Crystal  Symmetry  System  Functional  Remark  Transition level above the valence band top at +2% biaxial strain in the (001) plane (+2/+1) [eV]
InGaZnO₄  P2/m, monoclinic  Oᵢ–Hf(In) center, cation-ordered structure, lowest-energy configuration for each charge state  DFT-HSE06  the supercell may bias an open shell's anisotropy; it may have changed its form; not checked against measurements  0.340